Calculated properties

tetragonal FeCoAl2 (space group P4/mmm), (1 1 1) facet by r2SCAN => surface energy 2.06 J/m²
hexagonal Zr5CuSb3 (space group P6_3/mcm), (11-20) facet by r2SCAN => surface energy 1.48 J/m²